trigonal K2Pb2Si2O7 (space group P-3) was studied in MACE-MPA-0 (machine-learned potential), where its formation energy per atom equals -2.27 eV/atom.

orthorhombic ordered Mg0.5Zn0.5O (space group Pmmn) was studied in MACE-MPA-0 (machine-learned potential), where its formation energy per atom equals -2.13 eV/atom.